First-principles data

| formula | symmetry | case | functional | ΔE vs. the undeformed cell [meV atom⁻¹] | average of the two in-plane principal stresses (tension taken as positive) [GPa] |
|---|---|---|---|---|---|
| K2SbNbO6 | P4/mmm | -2.4% biaxial strain in the (001) plane, other dimensions held | PET-OMAD-S (machine-learned potential) | 20.98 | -11.85 |
| delafossite-type CuTaN2 | - | -1.2% biaxial strain in the (0001) plane | r2SCAN meta-GGA | 5.135 | -5.273 |
| ZrSiO4 | F-43m | -1.5% biaxial strain in the (110) plane | rigid-ion Morse (force field) | 3.636 | -1.553 |
| tetragonal BaTiO3 | - | +1% biaxial strain in the (001) plane | PET-OMAD-S (machine-learned potential) | 2.163 | 2.697 |